Calculations on a Si atom (in H5N2Si; bonded to 2 H and N, and to O of the surface) of the adsorbed product of the step O-SiH3* + N2H4 → O-SiH2(NHNH2)* + H2 (earlier: SiH3(NiPr2) binds at O-H and loses NiPr2 as HNiPr2) on α-cristobalite SiO2(101) with 4.9 single silanols per nm² (coverage 0.61 per nm²) with r2SCAN ΔSCF on r2SCAN+rVV10 geometries (remark: not checked against measurements; the product may have lower forms) yield a ΔBE(Si 2p3/2) vs. Si bonded to 3 H and N in SiH₃(NiPr₂)(g) of 1.02 eV, an initial-state Si 2p3/2 core-level binding-energy shift (reference: Si bonded to 3 H and N in gaseous SiH₃(NiPr₂)) of 1.35 eV and a ΔEFS(Si 2p3/2) vs. Si(3 H, N) in SiH₃(NiPr₂)(g) of -0.33 eV.
With r2SCAN ΔSCF on r2SCAN+rVV10 geometries, we obtain for a Si atom (in C5H16NSi2; bonded to N and 3 C) of reacted SiMe3(NHSiMe3) (split into C5H16NSi2 (on Al and N) and CH3 (on Al)) on clean AlN(101̄0) (adsorbate coverage of 0.59 per nm²) (remark: not checked against measurements; other products may be lower) a Si 2p3/2 CLS vs. Si bonded to N and 3 C in gas-phase SiMe3(NHSiMe3) of 0.25 eV, an initial-state part of the Si 2p3/2 shift (relative to Si bonded to N and 3 C in gaseous SiMe3(NHSiMe3)) of 1.23 eV and a final-state (screening) part of the Si 2p3/2 shift (relative to Si bonded to N and 3 C in gaseous SiMe3(NHSiMe3)) of -0.98 eV.
Calculations on a Si atom (bonded to 4 H, and to O and Hf of the surface) of intact adsorbed SiH4 on bare, unpassivated (001) surface of the monoclinic polymorph of HfO₂ (adsorbate coverage of 0.95 per nm²) with r2SCAN ΔSCF on r2SCAN+rVV10 geometries (remark: not checked against measurements; the surface is metastable, as it has a lower form; at best metastable, as a reacted form is lower; a bond of the surface opens) yield a Si 2p3/2 binding energy shift relative to Si bonded to 4 H in gas-phase SiH₄ of 0.18 eV, a Si 2p3/2 binding-energy shift excluding final-state relaxation, relative to Si coordinated to 4 H in gaseous SiH₄ of 2.05 eV and a final-state contribution to the Si 2p3/2 core-level shift relative to Si bonded to 4 H in gas-phase SiH₄ of -1.87 eV.
With r2SCAN ΔSCF on r2SCAN+rVV10 geometries, we obtain for a Si atom (in SiH3; bonded to 3 H, and to Ge of the surface) of the adsorbed product of the step SiH3(NiPr2) → SiH3* + NiPr2* on bare Ge(100), with buckled dimers (p(2×2)) (coverage 0.78 per nm²) (remark: not checked against measurements; the product may have lower forms) a ΔBE(Si 2p3/2) vs. Si bonded to 3 H and N in SiH₃(NiPr₂)(g) of -1.68 eV, an initial-state Si 2p3/2 core-level binding-energy shift (reference: Si bonded to 3 H and N in gaseous SiH₃(NiPr₂)) of 0.60 eV and a ΔEFS(Si 2p3/2) vs. Si(3 H, N) in SiH₃(NiPr₂)(g) of -2.28 eV.
With r2SCAN ΔSCF on r2SCAN+rVV10 geometries, we obtain for a Si atom (in F3Si; bonded to 3 F, and to O of the surface) of reacted SiF4 (split into F3Si (on O) and F (on In)) on clean (111) facet of bixbyite-structured In₂O₃ (adsorbate coverage of 0.56 per nm²) (remark: not checked against measurements; other products may be lower) a Si 2p3/2 binding energy shift relative to Si bonded to 4 F in gas-phase SiF₄ of -2.89 eV, a Si 2p3/2 binding-energy shift excluding final-state relaxation, relative to Si coordinated to 4 F in gaseous SiF₄ of -1.14 eV and a final-state contribution to the Si 2p3/2 core-level shift relative to Si bonded to 4 F in gas-phase SiF₄ of -1.75 eV.
With PBEsol ΔSCF on r2SCAN+rVV10 geometries, we obtain for a Si atom (bonded to 2 H and 2 N, and to 4 Mo of the surface) of intact adsorbed SiH2(NHtBu)2 on clean (110) surface of molybdenum (adsorbate coverage of 0.65 per nm²) (remark: not checked against measurements; at best metastable, as a reacted form is lower) a core-level Si 2p3/2 binding-energy shift (relative to Si bonded to 2 H and 2 N in gaseous SiH2(NHtBu)2, after adding the adsorbate-free surface's work function) of -0.69 eV.
Calculations on a Si atom (in SiH; bonded to H, and to 4 Ta of the surface) of reacted SiH4 (split into SiH (on Ta) and 3 × H (on Ta)) on bare Ta(110) (coverage 0.81 per nm²) with RPBE ΔSCF on r2SCAN+rVV10 geometries (remark: not checked against measurements; other products may be lower) yield a shift in Si 2p3/2 core ionisation energy (binding energy plus adsorbate-free surface work function) relative to silicon attached to 4 H in SiH₄ gas of -4.08 eV.
Calculations on a Si atom (in C6H16NSi; bonded to 2 H and N, and to 2 O of the surface) of reacted SiH3(NiPr2) (split into C6H16NSi (on Ga and O) and H (on Ga)) on bare β-Ga2O3(010) (coverage 0.73 per nm²) with r2SCAN ΔSCF on r2SCAN+rVV10 geometries (remark: not checked against measurements; the surface is metastable, as it has a lower form; other products may be lower) yield a ΔBE(Si 2p3/2) vs. Si bonded to 3 H and N in SiH₃(NiPr₂)(g) of 1.54 eV, an initial-state Si 2p3/2 core-level binding-energy shift (reference: Si bonded to 3 H and N in gaseous SiH₃(NiPr₂)) of 3.02 eV and a ΔEFS(Si 2p3/2) vs. Si(3 H, N) in SiH₃(NiPr₂)(g) of -1.48 eV.